Computed values

We ran RPBE//r2SCAN+rVV10 on the reaction HfCp(NMe2)3 → Hf(C5H5)(NMe2)2* + NMe2* (HfCp(NMe2)3 = (cyclopentadienyl)tris(dimethylamido)hafnium) on Ru(0001), with a full layer of H in fcc hollows (1.01 nm² cell) (remark: not checked against measurements) and found that its reaction energy (from the separated reactants to the adsorbed products) is 2.90 eV.
We ran r2SCAN on CoSi2 [Fm-3m] (fluorite-type structure, in biaxial tension in (110), equal strains in the plane, free along its normal) (remark: past the first instability in r2SCAN) and found that its volume change (at 14% biaxial strain) is 9.3 %, its volume change (at 14.5% biaxial strain) is 8.6 %, its volume change (at 15% biaxial strain) is 7.9 % and its volume change (at 16% biaxial strain) is 6.4 %.
When the P$_{\mathrm{Si}}$-C$_{\mathrm{i}}$ complex in 4H-carborundum (4H polytype, charge 0, Cs symmetry, local vibrational mode: the 2nd highest of 4, shared by the defect's C and P) is calculated with r2SCAN (remark: may lie within the host's longitudinal optical band), the harmonic wavenumber is 1000 cm-1, the harmonic wavenumber (¹³C in place of ¹²C at the defect's C) is 984 cm-1 and the harmonic wavenumber (¹³C in place of ¹²C at a C 1.40 Å from the defect's C) is 988 cm-1.
When the aqueous cleavage of the Si-O bond of Si(OH)2-O in the ring Si(OH)2O(SiH2O)2 (a cluster model of strained SiO2) by F⁻ (with 3 extra explicit water molecules and 1 M etchant, via an associative route) is calculated with ωB97M-V/C-PCM//B3LYP-D4 (remark: this method missed its lab check), the Gibbs energy barrier at 25 °C (largest rise from the reactants or any minimum reached first) is 37.8 kJ/mol and the log10 of the Eyring rate per bond in s⁻¹ (25 °C, 1 mol/L of etchant) is 6.2.
We ran HISS on H at an interstitial site in low-density amorphous InGaZnO$_{4}$, ρ = 5.24 g cm⁻³ (168-atom model no. 7, E$_{F}$ = E$_{CBM}$, chemical potential from ½H$_{2}$) (remark: a learned potential made the glass; not checked against measurements; includes a lasting rearrangement of the glass) and found that its formation energy at the most stable site (charge -1, as a hydroxyl beside two trapped electrons) is -1.18 eV.
We ran r2SCAN+rVV10 on a freestanding (001)-oriented monoclinic ZrO$_{2}$ (P21/c) thin film with a thickness of 6 cation layers (surface peroxide formed by adding 1 O to each face of the 27 Å² cell) (remark: not checked against measurements) and found that its mean cation Bader charge in cation layer 1 (counted from the surface, mean of both faces) is 2.62 e, its mean cation Bader charge in cation layer 2 (counted from the surface, mean of both faces) is 2.67 e and its mean cation Bader charge in cation layer 3 (counted from the surface, mean of both faces) is 2.67 e.
We ran HSE06+rVV10 on r2SCAN+rVV10 geometries on one lead atom on an unsupported 1H-MoS$_{2}$ monolayer with two neighbouring sulfur vacancies on the upper side (landing site when arriving from above, periodic 79-atom sheet) and found that its highest filled level relative to the vacuum (on the atom's side) is -5.77 eV and its lowest empty level relative to the vacuum (on the atom's side) is -4.77 eV.
We ran harmonic transition-state theory on r2SCAN+rVV10//rev-vdW-DF2 on Ir(cyclo-C(CH$_{2}$)CHCHCHCH)* → Ir* + cyclo-C(CH$_{2}$)CHCHCHCH* on Ir(211) (remark: the same calculation in rev-vdW-DF2 missed its lab check on barriers) and found that its log10 of the forward rate constant in s⁻¹ (200 °C) is 1.6, its log10 of the forward rate constant in s⁻¹ (300 °C) is 3.6, its log10 of the forward rate constant in s⁻¹ (400 °C) is 5.0 and its log10 of the backward rate constant in s⁻¹ (300 °C, per site at unit coverages) is 7.4.
When AlMe2Cl adsorbed on Si(110), with one H on each top Si atom (coverage 0.80 per nm², intact) is calculated with r2SCAN+rVV10 (remark: not checked against measurements; counts from the monomer, though the vapour can be largely dimers), the adsorption energy (negative if bound) is -0.50 eV.
When the aqueous oxidation of the Si-Si bond of Si(GeH3)(SiH3)(OH)-SiH3 (a cluster model of SiGe) by peracetic acid (extra explicit H2O: 3, etchant: 1 mol/L, reaction type: multistep oxidation) is calculated with r2SCAN-D4/SMD//B3LYP-D4 (remark: this method missed its lab check), the Gibbs energy barrier at 25 °C (largest rise from the reactants or any minimum reached first) is 66.4 kJ/mol and the log10 of the Eyring rate per bond in s⁻¹ (25 °C, 1 mol/L of etchant) is 1.2.
When an isolated pair of neutral Al and Ta atoms (lowest electronic state found, head-on collision, by centre-of-mass energy) is calculated with scalar-relativistic Hartree-Fock (remark: not checked against measurements), the distance of closest approach (at 300 eV) is 0.780 Å, the distance of closest approach (at 1000 eV) is 0.550 Å and the distance of closest approach (at 3000 eV) is 0.3817 Å.
We ran r2SCAN on Cu on Ga's site in wurtzite GaN [P63mc] (in its lowest form at each charge) (remark: not checked against measurements) and found that its relaxation volume (charge 0) is 0.2 Å³, its slope of the formation energy with tensile biaxial strain in the (001) plane (charge 0) is -30 meV/%, its slope of the formation energy with tensile strain under uniaxial stress along [100] (charge 0, minimum over orientations) is -47 meV/% and its slope of the formation energy with tensile strain under uniaxial stress along [100] (charge 0, maximum over orientations) is 8 meV/%.
We ran ωB97X-D3(BJ) on gaseous Ge(SH)3⁻ (singlet, anion of: tris(sulfanyl)germanium) and found that its Ge-S distance (center to ligand) is 2.343 Å, its smallest S-Ge-S angle is 92 degrees and its largest S-Ge-S angle is 100 degrees.
We ran scalar-relativistic ωB97M-V on an isolated pair of neutral Zn and Ta atoms (lowest electronic state found, relative to the separate atoms) (remark: not checked against measurements) and found that its interaction energy (0.35 Å apart) is 7719.3 eV, its interaction energy (0.4 Å apart) is 5198.1 eV, its interaction energy (0.45 Å apart) is 3630.3 eV, its interaction energy (0.5 Å apart) is 2604.6 eV, its interaction energy (0.6 Å apart) is 1392.1 eV and its interaction energy (0.7 Å apart) is 756.3 eV.
We ran LDA on wurtzite AlN co-doped with Ca (8.33% of cation sites) and Si (8.33% of cation sites) (σ = 0, single SQS configuration, Al$_{40}$Ca$_{4}$Si$_{4}$N$_{48}$) (remark: the same calculation in r2SCAN+rVV10 missed its lab check) and found that its electromechanical coupling kt² is 8.6 %.
We ran rev-vdW-DF2 on the O-transfer step from adsorbed MoO$_{2}$Cl to the Mo(111) surface, MoO$_{2}$Cl* → MoOCl* + O* (remark: this method puts whole depositions too far uphill) and found that its reaction energy (each species adsorbed separately) is 0.34 eV.